Within mBEEF, Ge substituting for Al (site 1 of 2) in TiPd4Al3 (R-3m) (1 in 12) (remark: doubtful: it includes the strain energy of another functional's geometry) is found to have a substitutional energy of 1.7 eV.
Within r²SCAN, CuGaTe2 (No. 156) is found to have a lattice parameter a of 4.266 angstrom and a c-axis length of 7.000 angstrom.
AlFeGe (No. 107) was studied in r²SCAN (remark: doubtful: the average over energy may be far from the value at the Fermi level itself, and can even change the other way), where its D(E) averaged from about 0.4 eV below to about 0.4 eV above EF equals 0.179 states/eV per atom and its spin polarization near EF equals 87.55 %.
The (001) surface of Mg4In3Ga2 (C2/m) (8.9 Å film) was studied in GGA-PBEsol, where its work function equals 4.3 eV.
Within r²SCAN, the Ge6HfNi6(10-11) surface (No. 191) (11.4 Å thick film) is found to have an average nearest-neighbor distance of 2.420 angstrom, a separation of the film's two opposite outermost atomic planes of 10.17 angstrom and a minimum atomic pair distance r_min of 2.334 angstrom.
Pd6SSe (No. 38) was studied in GGA-PBEsol, where its volume equals 16 Å³/atom.
Within SevenNet-0+D3(BJ) (machine-learned potential), AlHO5Te (No. 15) is found to have a ΔHf of -1.6 eV atom⁻¹.
the CdMg2O4Zn(100) surface (No. 121) (11.8 Å thick film) was studied in r²SCAN, where its average nearest-neighbor distance equals 1.955 angstrom, its separation of the film's two opposite outermost atomic planes equals 11.43 angstrom and its minimum atomic pair distance r_min equals 1.850 angstrom.
Within GGA-PBEsol, the Hg3STe2(100) surface (No. 119) (6.7 Å thick film) is found to have a surface formation energy of 0.2 J/m2.
the O7P2Zr(001) surface (No. 58) (8.2 Å thick film) was studied in HSE03, where its calculated minimum direct band gap equals 3.067 eV.
Within N12, a neutral Al-on-Rh antisite in RhPdCuAl (F-43m) (32-atom cell, from the pure elements) is found to have an energy of formation of 1.0 eV.
the Cu2GeLa2Sn(11-20) surface (No. 187) (6.6 Å thick film) was studied in r²SCAN, where its work function equals 3.7 eV.
As replacing S (As_S) in Ba3SSe2 (No. 15) (site fraction 1/6) was studied in HSE, where its calculated widest gap in the density of states around EF equals 1.065 eV, its calculated ε(lowest unoccupied) − ε(highest occupied) equals 1.006 eV and its net spin magnetic moment per cell equals 1 μ_B.
F6PdRu (No. 148) was studied in GGA-PBEsol, where its bulk modulus equals 36 GPa.
Within r²SCAN, the AuIrTi(100) surface (No. 12) (13.1 Å thick film) is found to have a work function of 4.7 eV.
the BaGdO2(11-20) surface (No. 166) (5.3 Å thick film) was studied in HSE, where its net spin moment equals 2.0 Bohr magnetons per atom.